r2SCAN meta-GGA gives RuAl (ruthenium aluminide) in Pm-3m, #221 (uniaxial strain εzz, z ⊥ (111), εxx = εyy = εxy = 0) (remark: run without spin, though a magnetic state lies lower at the highest stress; past the first instability in r2SCAN) a distance between the Ru-Al neighbours that the load stretches most (at 36% tensile strain) of 3.511 Å, a distance between the Ru-Al neighbours that the load stretches most (at 39% tensile strain) of 3.588 Å and a distance between the Ru-Al neighbours that the load stretches most (at 42% tensile strain) of 3.666 Å.